{"compound": "ScTa4S8", "space_group": "P63/mmc", "method": "r2SCAN", "formation energy from the elements [eV/atom]": -1.48}
{"compound": "Ru₆ZnAl₅ intermetallic", "space_group": "Immm", "method": "r2SCAN", "formation energy from the elements [eV/atom]": -0.57}
{"compound": "CeFeGe3", "space_group": "I4mm", "method": "r2SCAN", "formation energy from the elements [eV/atom]": -0.42}
{"compound": "Cu₂NiGeO₄", "space_group": "Fmm2", "method": "r2SCAN+U", "formation energy from the elements [eV/atom]": -1.05}
{"compound": "Nb14RuIr", "space_group": "Cmmm", "method": "r2SCAN", "formation energy from the elements [eV/atom]": -0.17}
{"compound": "Ti6Ir5Cu", "space_group": "Cmmm", "method": "r2SCAN", "formation energy from the elements [eV/atom]": -0.81}
{"compound": "K₂Cu₂TiTe₄ (potassium copper titanium telluride)", "space_group": "C222", "method": "r2SCAN+rVV10", "formation energy from the elements [eV/atom]": -0.82}
{"compound": "NaIn(CO₃)₂", "space_group": "R-3", "method": "r2SCAN", "formation energy from the elements [eV/atom]": -1.74}
{"compound": "Zr₄Os₂C (zirconium osmium carbide)", "space_group": "Fd-3m", "method": "r2SCAN", "formation energy from the elements [eV/atom]": -0.58}
{"compound": "Nb2Zn", "space_group": "P42/mnm", "method": "r2SCAN", "formation energy from the elements [eV/atom]": -0.11}
{"compound": "La₆Mg₅Sn intermetallic", "space_group": "Cmmm", "method": "r2SCAN", "formation energy from the elements [eV/atom]": -0.26}
{"compound": "C₈H₁₆N₄O₂", "space_group": "P2₁/c", "method": "r2SCAN+rVV10", "formation energy from the elements [eV/atom]": -0.15}
{"compound": "Ba2Pd6AgGe", "space_group": "C2/m", "method": "r2SCAN", "formation energy from the elements [eV/atom]": -0.51}
{"compound": "Hf₂ZnAl₅ intermetallic", "space_group": "Pbam", "method": "r2SCAN", "formation energy from the elements [eV/atom]": -0.42}
{"compound": "RbK₂AgO (rubidium potassium silver oxide)", "space_group": "P4/mmm", "method": "r2SCAN+rVV10", "formation energy from the elements [eV/atom]": -0.61}
{"compound": "CsCaSbI6", "space_group": "P312", "method": "r2SCAN+rVV10", "formation energy from the elements [eV/atom]": -1.15}
{"compound": "RuAsPo", "space_group": "P2₁/c", "method": "r2SCAN", "formation energy from the elements [eV/atom]": -0.31}
{"compound": "K₃In₃RuO₈ (potassium indium ruthenium oxide)", "space_group": "R-3m", "method": "r2SCAN", "formation energy from the elements [eV/atom]": -1.68}
{"compound": "Na₃Cd₂SbS₆", "space_group": "C2/m", "method": "r2SCAN", "formation energy from the elements [eV/atom]": -0.88}
{"compound": "Pb₂UO₂(TeO₃)₃", "space_group": "P2₁/c", "method": "r2SCAN", "formation energy from the elements [eV/atom]": -1.70}
{"compound": "Sr₂Eu₂Sb₂O", "space_group": "I4/mmm", "method": "r2SCAN+rVV10", "formation energy from the elements [eV/atom]": -1.87}
{"compound": "YAgInSn intermetallic", "space_group": "Pmmm", "method": "r2SCAN", "formation energy from the elements [eV/atom]": -0.46}
{"compound": "SnP15", "space_group": "P-1", "method": "r2SCAN+rVV10", "formation energy from the elements [eV/atom]": 0.05}
{"compound": "Ca6Pt2Ag", "space_group": "Immm", "method": "r2SCAN", "formation energy from the elements [eV/atom]": -0.59}